{"formula": "Rh2BaGe2", "sg": "P21/c, no. 14", "xc": "DFT (r2SCAN)", "plasma frequency [eV]": 2.22, "rms Fermi velocity [×10⁵ m/s]": 3.46, "resistivity times mean free path [×10⁻¹⁶ Ω m²]": 36.3, "lowest plasma frequency [eV]": 1.47, "highest plasma frequency [eV]": 3.17, "resistivity times mean free path along best axis [×10⁻¹⁶ Ω m²]": 18.8}